{"formula": "O vacancy with added NH near the interface of amorphous Al2O3 on ZnO(11-20)", "case": "0.5 Å into the amorphous Al2O3 from interface 1", "xc": "r2SCAN", "remark": "one site in one model; shallow levels aren't counted; its depth differs with its charge", "stable charge with the Fermi level at the VBM of ZnO [e]": 2, "stable charge with the Fermi level at the CBM of ZnO [e]": 0.00}